Calculations on a tetragonal AlZnCa6(100) slab (I4/mmm) (7.9 Å film) with r²SCAN yield a mean nearest-neighbour distance of 3.331 Å, a distance between the top and bottom atomic planes of the slab of 5.463 Å and a closest atom–atom distance of 3.056 Å.

With r²SCAN, we obtain for an orthorhombic AuPd2Ca3(010) slab (Cmmm) (14.8 Å film) a mean nearest-neighbour distance of 2.958 Å, a distance between the top and bottom atomic planes of the slab of 12.79 Å and a closest atom–atom distance of 2.882 Å.

With r²SCAN, we obtain for a cubic Ni3Sb(111) slab (Pm-3m) (6.4 Å film) a mean nearest-neighbour distance of 2.536 Å, a distance between the top and bottom atomic planes of the slab of 4.639 Å and a closest atom–atom distance of 2.514 Å.

Calculations on a (100) film of CaIrSn (about 11 Å thick (on the ordered crystal's own axes), with Mg for the outermost Ca) with GGA-PBEsol yield a mean nearest-neighbour distance of 2.688 Å, a thickness d from the bottommost to the topmost atom of 9.409 Å and a substituent–host NN distance in the slab of 2.736 Å.

Calculations on a (001)-oriented slab of Al12Cr (about 8 Å thick, with Ga for the outermost Al) with GGA-PBEsol yield a mean nearest-neighbour distance of 2.622 Å, a thickness d from the bottommost to the topmost atom of 6.328 Å and a substituent–host NN distance in the slab of 2.625 Å.

Calculations on an orthorhombic SnNiCuAg(010) slab (Ama2) (4.5 Å film) with r²SCAN yield a mean nearest-neighbour distance of 2.554 Å, a distance between the top and bottom atomic planes of the slab of 3.219 Å and a closest atom–atom distance of 2.524 Å.

Calculations on an orthorhombic WV3(001) slab (Cmcm) (4.3 Å film) with r²SCAN yield a mean nearest-neighbour distance of 2.436 Å, a distance between the top and bottom atomic planes of the slab of 2.059 Å and a closest atom–atom distance of 2.409 Å.

Calculations on a rhombohedral Zn2Cd2KAs3(11-20) slab (R-3m) (10.5 Å film) with HSE yield a mean nearest-neighbour distance of 2.629 Å, a distance between the top and bottom atomic planes of the slab of 9.124 Å and a closest atom–atom distance of 2.361 Å.

With GGA-PBEsol, we obtain for a (100)-oriented slab of PdRh2La2 (about 9 Å thick (on the ordered crystal's own axes), with Lu for the outermost La) a mean nearest-neighbour distance of 2.689 Å, a thickness d from the bottommost to the topmost atom of 7.064 Å and a substituent–host NN distance in the slab of 2.747 Å.

With HSE06+D3, we obtain for an isolated sheet of monoclinic MoWS3Se (P2/m) (1 layer) a mean nearest-neighbour distance of 2.406 Å, a thickness d from the bottommost to the topmost atom of 3.260 Å, an a of 3.172 Å and a b-axis length of 5.494 Å.

Calculations on a cubic RhRuHf2(110) slab (Fm-3m) (6.8 Å film) with r²SCAN yield a mean nearest-neighbour distance of 2.737 Å, a distance between the top and bottom atomic planes of the slab of 4.640 Å and a closest atom–atom distance of 2.660 Å.

With GGA-PBEsol, we obtain for a (100) film of SrIrNiSb2 (about 11 Å thick (on the ordered crystal's own axes), with Co for the outermost Ir) a mean nearest-neighbour distance of 2.633 Å, a thickness d from the bottommost to the topmost atom of 9.581 Å and a substituent–host NN distance in the slab of 2.440 Å.

With GGA-PBEsol, we obtain for a (11-20) film of RaO (about 12 Å thick, with Sr for the outermost Ra) a mean nearest-neighbour distance of 2.545 Å, a thickness d from the bottommost to the topmost atom of 9.682 Å and a substituent–host NN distance in the slab of 2.478 Å.

Calculations on a tetragonal IrZrBa(100) slab (P4/nmm) (14.0 Å film) with r²SCAN yield a mean nearest-neighbour distance of 2.827 Å, a distance between the top and bottom atomic planes of the slab of 11.98 Å and a closest atom–atom distance of 2.511 Å.

With HSE, we obtain for a monoclinic CsBC2F8(010) slab (P21/m) (11.3 Å film) a mean nearest-neighbour distance of 1.510 Å, a distance between the top and bottom atomic planes of the slab of 10.38 Å and a closest atom–atom distance of 1.349 Å.

With HSE, we obtain for a monoclinic MoBa3O6(010) slab (C2/m) (6.0 Å film) a mean nearest-neighbour distance of 2.099 Å, a distance between the top and bottom atomic planes of the slab of 4.923 Å and a closest atom–atom distance of 1.764 Å.

With r²SCAN, we obtain for a tetragonal Ni2Mo(001) slab (I4/mmm) (16.1 Å film) a mean nearest-neighbour distance of 2.525 Å, a distance between the top and bottom atomic planes of the slab of 14.37 Å and a closest atom–atom distance of 2.471 Å.

With HSE, we obtain for the (010) surface of Ag2HgSiSeTe3 (Cm) (4.4 Å film) a mean nearest-neighbour distance of 2.519 Å, a distance between the top and bottom atomic planes of the slab of 4.076 Å and a closest atom–atom distance of 2.302 Å.

Calculations on the (001) surface of Ti4SnTe8 (F-43m) (5.6 Å film) with GGA-PBEsol yield a mean nearest-neighbour distance of 2.738 Å, a distance between the top and bottom atomic planes of the slab of 3.386 Å and a closest atom–atom distance of 2.678 Å.

With r²SCAN, we obtain for an orthorhombic AgMgBa(001) slab (Pnma) (13.5 Å film) a mean nearest-neighbour distance of 2.998 Å, a distance between the top and bottom atomic planes of the slab of 12.98 Å and a closest atom–atom distance of 2.753 Å.

With HSE06+D3, we obtain for an isolated sheet of rhombohedral Sn2HfS3Se3 (R3) (3 layers) a mean nearest-neighbour distance of 2.576 Å, a thickness d from the bottommost to the topmost atom of 15.62 Å and an average spacing between neighboring layers of 6.316 Å.

With r²SCAN, we obtain for a rhombohedral Sn6InCu3Au2(11-20) slab (R-3) (11.2 Å film) a mean nearest-neighbour distance of 2.642 Å, a distance between the top and bottom atomic planes of the slab of 9.750 Å and a closest atom–atom distance of 2.606 Å.

With r²SCAN, we obtain for an orthorhombic PtGe2(110) slab (Pnnm) (4.2 Å film) a mean nearest-neighbour distance of 2.650 Å, a distance between the top and bottom atomic planes of the slab of 2.352 Å and a closest atom–atom distance of 2.650 Å.

Calculations on an orthorhombic BiInTe(010) slab (Pnma) (8.9 Å film) with r²SCAN yield a mean nearest-neighbour distance of 2.825 Å, a distance between the top and bottom atomic planes of the slab of 6.759 Å and a closest atom–atom distance of 2.767 Å.